cassiterite (SnO₂), In–F defect pair (In(Sn)–F(O)), charge +1, spin 1/2, about Cs symmetry, nucleus: Sn with 6 O at 2.05 to 2.08 Å, 4.87 Å from the atom with the most spin, mean of 2 alike / hybrid DFT (HSE06) (remark: the isotropic part lacks core polarization) / ¹¹⁹Sn isotropic hyperfine parameter: 13.8 MHz / ¹¹⁹Sn dipolar hyperfine coupling T (A∥ = a_iso + 2T): -0.79 MHz